First-principles data

crystal, symmetry, functional, result
Al4Ge2PtSc, No. 166, r²SCAN, Fermi-level DOS including spin-orbit effects 0.20 per eV per atom
Fe5Ta6W, No. 65, r²SCAN, Fermi-level DOS including spin-orbit effects 0.69 per eV per atom; cohesion energy calculated with SO coupling 6.35 eV atom⁻¹
AuNSc4Sn, No. 63, r²SCAN, Fermi-level DOS including spin-orbit effects 0.53 per eV per atom
Ti3Ni2Ir, Cmmm, r²SCAN, Fermi-level DOS including spin-orbit effects 0.66 per eV per atom; cohesion energy calculated with SO coupling 5.49 eV atom⁻¹
Rh3SbTe, No. 26, r²SCAN, Fermi-level DOS including spin-orbit effects 0.51 per eV per atom
Ba4Cu3Pt, No. 25, r²SCAN, Fermi-level DOS including spin-orbit effects 0.74 per eV per atom
Ca3Pd2Sb2, No. 57, r²SCAN, Fermi-level DOS including spin-orbit effects 0.19 per eV per atom
NSc2Sn2Ti2, No. 139, r²SCAN, Fermi-level DOS including spin-orbit effects 0.69 per eV per atom
Sc3AuAl3Sn2, P-62m, r²SCAN, Fermi-level DOS including spin-orbit effects 0.68 per eV per atom
GeHfTa, No. 129, r²SCAN, Fermi-level DOS including spin-orbit effects 0.36 per eV per atom
HgLi4Mg2Tl, No. 115, r²SCAN, Fermi-level DOS including spin-orbit effects 0.30 per eV per atom
ordered SrHf0.5Zr0.5P2, No. 10, r²SCAN, Fermi-level DOS including spin-orbit effects 0.10 per eV per atom
CaGaInIr, No. 12, r²SCAN, Fermi-level DOS including spin-orbit effects 0.48 per eV per atom
B2BaIr2, No. 139, r²SCAN, Fermi-level DOS including spin-orbit effects 0.22 per eV per atom
IrSi3Y2, No. 194, r²SCAN, Fermi-level DOS including spin-orbit effects 0.24 per eV per atom; cohesion energy calculated with SO coupling 5.75 eV atom⁻¹
BaIn2SnZn, No. 107, r²SCAN, Fermi-level DOS including spin-orbit effects 0.21 per eV per atom
AuCrPd2, No. 123, r²SCAN, Fermi-level DOS including spin-orbit effects 0.67 per eV per atom
HfNi2Si3, No. 139, r²SCAN, Fermi-level DOS including spin-orbit effects 0.30 per eV per atom; cohesion energy calculated with SO coupling 5.51 eV atom⁻¹
Hf6Ir5Mn, No. 71, r²SCAN, Fermi-level DOS including spin-orbit effects 0.66 per eV per atom; cohesion energy calculated with SO coupling 6.78 eV atom⁻¹
PtRhSr4, No. 15, r²SCAN, Fermi-level DOS including spin-orbit effects 0.44 per eV per atom
GaIrZn2, No. 194, r²SCAN, Fermi-level DOS including spin-orbit effects 0.45 per eV per atom
CaIr5Sc4, No. 123, r²SCAN, Fermi-level DOS including spin-orbit effects 0.25 per eV per atom; cohesion energy calculated with SO coupling 5.93 eV atom⁻¹
Mg2FeIrO6, R3, r2SCAN+U, Fermi-level DOS including spin-orbit effects 0.06 per eV per atom
Al2Ir3Zn, No. 123, r²SCAN, Fermi-level DOS including spin-orbit effects 0.17 per eV per atom; cohesion energy calculated with SO coupling 5.43 eV atom⁻¹